formula  space group  case  theory  remark  result
hydroxylated monoclinic HfO2(-111), with 2.3 terminal OH and 2.3 bridging OH per nm²  -  F atom (in FN; bonded to N) of reacted NF3 (split into FN (on O) and 2 × F (on Hf)), coverage 0.76 per nm²  r2SCAN ΔSCF on r2SCAN+rVV10 geometries  not checked against measurements; other products may be lower; less sure, as electrons probably drifted into a level that the hole pulls down  F 1s binding energy shift relative to F bonded to N in gas-phase NF₃ -4.08 eV; core-hole screening part of the F 1s CLS relative to F bonded to N in an isolated NF₃ molecule -2.54 eV
monoclinic zirconium(IV) oxide  #14  F_O–C_O center, charge -1, on the O site with 4 Zr at 2.15 to 2.27 Å and the O site with 3 Zr at 2.05 to 2.16 Å, atom: F with 3 Zr at 2.11 to 2.35 Å, 3 O at 2.56 to 2.71 Å and 1 C at 2.61 Å, part of the defect  HSE06 ΔSCF on r2SCAN geometries  such values missed their lab check, which had only other elements  F 1s XPS chemical shift vs. F on the O site (q = +1) -0.87 eV